Calculated properties

Crystal, Space group, Functional, D_calc [g cm⁻³], E_compound − E_competing phases [meV/atom], Cohesive energy of the solid [eV per atom]
CaPt3O6, Cmmm, r2SCAN, 10.08, -37, 4.86